Simulation summary

Compound; Case; Theory; Remark; O K-edge XANES onset energy at σ = 0.25 Mb [eV]; Centroid energy of the O K-edge absorption spectrum between 528 and 548 eV [eV]; E_peak (O K-edge XAS, peak 1 of 2) [eV]; O K-edge NEXAFS peak energy (2nd peak out of 2) [eV]
a-InGaZnO₄; O atom (neighbours Ga at 1.83 Å (which has 4 O), Zn at 1.90 Å (4 O), In at 2.17 Å (5 O)), defect-free, quenched sample 4, 1 eV broadening, energy scale calibrated to ZnO's measured peak; LAK with a full core hole on r²SCAN geometries; "such values missed their lab check; a learned potential made the glass"; 532.00; 538.12; 534.5; 545.2